Calculated properties

Within r2SCAN, NbRu$_3$TaW (#99) is found to have a volume of 15.6 Å³ per atom.
Within r2SCANh, Cd$_3$HgS$_4$ (#38) is found to have a calculated energy gap of 1.56 eV.